First-principles data

Sn3Si4 (C2/m, No. 12), neutral missing Si atom (site 2 of 4), supercell size: 42 atoms, chemical potential limit: Sn-rich by PBEsol => E_form 1.71 eV
Ga5Zn3 (R-3m, No. 166), neutral missing Zn atom, supercell size: 32 atoms, chemical potential limit: Ga-rich by r2SCAN => E_form 0.39 eV